Within PET-MAD-S 1.6 (machine-learned potential), a neutral zinc-on-mercury antisite (site 1 of 3) in ZnHg3CdSe5 (space group Imm2) (30-atom simulation cell, with respect to the elemental phases) is found to have a formation energy of -1.16 eV.

Within r2SCAN+SOC, a neutral vacancy on the strontium sublattice in BiZnSrSb (space group C2/m) (32-atom simulation cell, with respect to the elemental phases) (remark: doubtful: it includes the strain energy of another functional's geometry) is found to have a formation energy of 2.85 eV.

Within DFT-r2SCAN, a neutral Se-on-Pt antisite (site 2 of 5) in PtSeTe (space group P3m1) (45-atom cell, from the pure elements) (remark: doubtful: it includes the strain energy of another functional's geometry) is found to have a formation energy of 1.89 eV.

A neutral Nb-on-Fe antisite in Sr2FeNbO6 (space group P21/c) (40-atom cell, from the pure elements) was studied in DFT-PBEsol (remark: not the ground state), where its formation energy equals -4.68 eV.

Within PET-OMAD-S (machine-learned potential), a neutral vacancy on the zirconium sublattice (site 2 of 5) in Zn3Zr12Hf (space group P4/mmm) (32-atom simulation cell, with respect to the elemental phases) is found to have a formation energy of 1.78 eV.

A neutral strontium self-interstitial in Ca3SrBa4 (space group P4/mmm) (32-atom simulation cell, with respect to the elemental phases) was studied in PET-OMat-S (machine-learned potential), where its formation energy equals 1.49 eV.

Within DFT-HSE06, a neutral vacancy on the magnesium sublattice in ZnAgAu2Sc2Mg2 (space group P-4m2) (32-atom simulation cell, with respect to the elemental phases) (remark: doubtful: it includes the strain energy of another functional's geometry) is found to have a formation energy of 1.80 eV.

Within PET-OMAD-S (machine-learned potential), a neutral vacancy on the beryllium sublattice (next to 4 Te) in Zn4Be2SeTe5 (space group Cm) (36-atom simulation cell, with respect to the elemental phases) is found to have a formation energy of 1.67 eV.

Within MS-PBEl, a neutral aluminum self-interstitial in AlIn2 (space group Fddd) (In-rich limit, 36-atom supercell) (remark: doubtful: it includes the strain energy of another functional's geometry) is found to have a formation energy of 0.14 eV.

A neutral Cu vacancy in BaSr2Cu (space group R3m) (28-atom cell, from the pure elements) was studied in DFT-PBEsol, where its formation energy equals -0.45 eV.

Neutral interstitial boron in AgMg2Ca3 (space group C2/m) (36-atom simulation cell, with respect to the elemental phases) was studied in DFT (LDA) (remark: doubtful: it includes the strain energy of another functional's geometry), where its formation energy equals 1.55 eV.

Neutral interstitial oxygen in GaIr2Ca2Si (space group P4mm) (24-atom simulation cell, with respect to the elemental phases) was studied in DFT-r2SCAN, where its formation energy equals -4.89 eV.

A neutral antimony self-interstitial in InSb5Te9 (space group P1) (30-atom simulation cell, with respect to the elemental phases) was studied in optPBE-vdW (remark: doubtful: it includes the strain energy of another functional's geometry), where its formation energy equals 2.10 eV.

Within r2SCAN+SOC, a neutral vacancy on the silicon sublattice (site 3 of 3) in Ge4Si3 (space group I-4m2) (Si-rich limit, 28-atom supercell) (remark: doubtful: it includes the strain energy of another functional's geometry) is found to have a formation energy of 2.88 eV.

Within DFT-r2SCAN, a neutral P interstitial in In2Ga4P3As3 (space group P-4m2) (24-atom cell, from the pure elements) is found to have a formation energy of 3.02 eV.

Within AM05, a neutral zinc-on-tellurium antisite (site 1 of 2) in Zn4S2SeTe (space group P3m1) (48-atom simulation cell, with respect to the elemental phases) (remark: doubtful: it includes the strain energy of another functional's geometry) is found to have a formation energy of 2.75 eV.